First-principles data

At the optB88-vdW//rev-vdW-DF2 level, the step in which adsorbed CHCCHCHCC and adsorbed O react to give adsorbed CCCHCHCC and adsorbed OH on Mo(111) (remark: not checked against measurements) shows a Δ_rE for separately adsorbed species of 0.38 eV.
According to optB88-vdW//rev-vdW-DF2, BCl2(ads) → BCl(ads) + Cl(ads) on the Ru(0001) surface (remark: not checked against measurements) has a Δ_rE for separately adsorbed species of -1.07 eV.